First-principles data

With PBEsol on rescaled r²SCAN geometries, we obtain for a free-standing 0.24 nm thick (110) film of ScAl (Pm-3m) (1 atomic layer, 300 K, current along [1-10]) (remark: not checked against measurements; the relaxation wasn't fully converged) a Sharvin conductance per unit width of 1.95 G₀/nm, an area-specific ballistic conductance G_bal/A of 0.637 ×10¹⁵ S/m², a ballistic conductance per unit area normalised by its bulk value of 1.67, an electrical conductivity normalized to the bulk value for the same constant relaxation time of 0.836 and a relative contribution of the majority spin channel to the total ballistic conductance of 59 %.
Calculations on the reaction 5 Sc(N(CH3)2)3(g) + 9/2 SiCl4(g) → Sc5Si3(s) + 11 CH3NCH2(g) + 3/2 SiCl2(g) + 4 HCN(g) + 4 CH4(g) + 15 HCl(g) with rev-vdW-DF2 (remark: this method missed its lab check, putting depositions too far uphill) yield a reaction energy (electronic) of 30.03 eV, a reaction free energy at 200 °C with each gas at 1 bar of 9.22 eV, a reaction free energy at 300 °C with each gas at 1 bar of 5.45 eV and a reaction free energy at 400 °C with each gas at 1 bar of 1.68 eV.
Calculations on the He–vacancy complex in cubic Al (Fm-3m, cubic) (p(He) = 1 bar, vacancies in thermal equilibrium, compound formation neglected) with r²SCAN+rVV10 on rescaled r²SCAN geometries (remark: not checked against measurements) yield a log₁₀ solubility of He (He/host atomic ratio) at 100 °C of -32.5, a log₁₀ solubility of He (He/host atomic ratio) at 400 °C of -20.6 and a log₁₀ solubility of He (He/host atomic ratio) at 800 °C of -15.1.
Calculations on an O atom (bonded to 1 In and 2 Zn; 1.99 Å from the defect) at interstitial H (charge +1; as a hydroxyl; nearest metals Zn at 2.4 Å, Zn at 2.6 Å, In at 2.7 Å, In at 2.9 Å and In at 2.9 Å) in amorphous ternary oxide containing indium and zinc in a mole ratio of 2 to 1 with r2SCAN (remark: not checked against measurements; a learned potential made the glass; without the cell's charged background, about 0.2 eV higher per unit of positive charge; with the core hole its sign may differ) yield an initial-state O 1s core-level binding energy shift relative to the O average in the defect-free film of -0.02 eV and an initial-state ΔBE(O 1s) vs. the same atom without the defect of 0.27 eV.